We ran r2SCAN+rVV10 on rescaled rev-vdW-DF2 geometries on B in place of one Al atom 2.5 Å below the Al/Sc-terminated Al3Sc(111) surface (remark: the same calculation in rev-vdW-DF2 missed its lab check on pure metals) and found that its B-on-Al defect formation energy E_f (chemical potentials: gas-phase BH3 − 3/2 H2 for B, elemental solid for Al) is 0.99 eV and its impurity segregation energy, E(this site) − E(same site type 4.9 Å deep) is -0.15 eV. We ran r2SCAN+rVV10 on Sn_S in free-standing monolayer 1T-HfS2 (remark: the carrier is lower when delocalised; such values missed their lab check) and found that its (2-/-) double acceptor level above the valence band is 2.23 eV, its (2-/-) double acceptor level below the conduction band is -0.60 eV and its position of the -1/-2 defect transition level relative to E_vac is -4.48 eV. We ran ωB97M-V//ωB97X-D3(BJ) on the gas-phase ion-pair formation e⁻ + BMe2(AsH3) → BMe(AsH3)⁺ + CH3⁻ + e⁻ (remark: not checked against measurements; the neutral has a lower form) and found that its thermodynamic energy threshold E_thr at 0 K is 10.06 eV. When an In atom (bonded to 5 O; 2.86 Å from the defect) at an O vacancy (charge +2; the missing O was bonded to 1 In, 1 Ga and 2 Zn; nearest metals Zn at 2.0 Å, Ga at 2.1 Å, Zn at 2.1 Å, In at 2.9 Å and Zn at 3.1 Å) in amorphous InGaZnO4 of low density (4.75 g/cm³) is calculated with r²SCAN (remark: not checked against measurements; a learned potential made the glass; without the cell's charged background, about 0.2 eV higher per unit of positive charge; with the core hole its sign may differ), the ΔE_B(In 1s, initial state) with respect to the pristine-film In average is 0.33 eV and the initial-state ΔBE(In 1s) vs. the same atom without the defect is 0.21 eV. When the reaction AlMe2(OiPr) → C5H12AlO* + H* (by C-H scission; AlMe2(OiPr) = isopropoxodimethylaluminium) at a full inhibitor layer of butanethiol (bound by BuSH → C4H9S* + ½ H2; 6.1 per nm²) on bare Cu(111) (1.48 nm² cell) is calculated with r2SCAN+rVV10 (remark: not checked against measurements; a surface atom is drawn up, over an unknown barrier; from a constrained structure, not a true saddle), the saddle-point energy relative to the isolated reactants is 2.81 eV, the activation barrier relative to the adsorbed state is 3.18 eV and the change in transition-state energy due to the inhibitor (inhibited − uninhibited, most favorable site on each) is 3.55 eV. We ran rev-vdW-DF2 on Al(C2H5)2 on Al/Ir-terminated IrAl(110) (remark: this method missed its lab check) and found that its formation energy, ΔE_form, using solid Al, CH4 gas and H2 gas as references is 0.85 eV. When the gas-phase negative-ion formation process NiCl + e⁻ → Cl + Ni⁻ is calculated with B2GP-PLYP-D3(BJ)//ωB97X-D3(BJ) (remark: not checked against measurements; the double hybrid and the other functionals disagree; spin-contaminated; an electronic state is unsure), the thermodynamic energy threshold E_thr at 0 K is 1.83 eV. We ran DLPNO-CCSD(T)/CBS//B3LYP-D4 plus ωB97M-V/SMD solvation on the aqueous-phase reaction of HF2⁻ with Si(OH)3-SiH3 (Si cluster model) that breaks the Si-Si bond (no further explicit waters, etchant at 1 mol/L, associative path) (remark: this method missed its lab check; the change with temperature is unreliable; B3LYP-D4 and ωB97M-V disagree, so the saddle may be misplaced; with so few waters the separated reactants lie too high, so the etchant seems too reactive) and found that its log10(k_Eyring/s⁻¹) per bond at 80 °C with 1 mol/L etchant is 6.8.